DFT results

Rb3Sr2CeO6 [C2/m] by r²SCAN → dNN(Ce–O) 2.26 Å, dNN(Sr–O) 2.54 Å, dNN(Rb–O) 2.87 Å
copper magnesium manganese oxide CuMgMn3O8 [Cm, No. 8] by HSE06 → calculated smallest direct gap 2.65 eV
intermetallic HfCoRuIn [F-43m, No. 216] by r²SCAN → Hf 5d projected DOS at the Fermi level (states/eV per Hf atom) 0.098, Co 3d projected DOS at the Fermi level (states/eV per Co atom) 0.22, Ru 4d projected DOS at the Fermi level (states/eV per Ru atom) 0.17, In 5s projected DOS at the Fermi level (states/eV per In atom) 0.002, In 5p projected DOS at the Fermi level (states/eV per In atom) 0.042
cesium sodium cadmium fluoride Cs2NaCdF6 [Fm-3m, No. 225] by r²SCAN → ⟨q_Bader⟩(Cs) 0.92 e, ⟨q_Bader⟩(Na) 0.91 e, ⟨q_Bader⟩(Cd) 1.62 e, ⟨q_Bader⟩(F) -0.73 e
lithium hafnium nitride Li2HfN2 [P-3m1, No. 164] by r²SCAN → ab-plane effective electron mass 0.52 m₀, conduction-band effective mass along c 4.2 m₀
YAu2(SO4)4 [C2/m, No. 12] by r²SCAN → hole eff. mass (b direction) 3.3 m₀, effective mass of holes in a direction inclined at 13° to [101] 3.9 m₀, effective mass of holes in a direction inclined at 11° to [10−1] 42 m₀
lanthanum copper phosphide LaCu4P3 [P4/nmm, No. 129] by r²SCAN → avg. Im ε_inter for λ from 800 to 2500 nm 7.4
intermetallic MnNiZn6 [P4/mmm, No. 123] by r²SCAN → volume per atom 13.2 Å3/atom